Calculations on monoclinic ordered In0.5Ga0.5As in Cm with PBE yield a shortest Ga nearest-neighbor distance of 2.486 Å. With PBE, we obtain for monoclinic O5PbW in Pc (using the SnWO5 cell parameters) an average electron effective mass of 0.49 m0. Calculations on LaPrCl6 in P-6 with LDA yield a net magnetic moment μ of 0.25 Bohr magnetons per atom. Calculations on orthorhombic LuAP in Imma with PBE0@PBE yield a theoretical E_g (direct) of 7.108 eV.